CrPd3Cu3 [P63/m], (0001) surface, 11.0 Å film / r2SCAN meta-GGA (remark: not the ground state) / net magnetization 0.60 μB per atom